{"compound": "orthorhombic AsSbSeTe2", "space_group": "Imm2", "method": "rev-vdW-DF2", "DOS within ~0.2 eV of EF [states/eV per atom]": 0.600}